First-principles data

Rb4CaPu3O12 (Im-3m)
functional: DFT-r2SCAN
volume: 15.9 Å³ per atom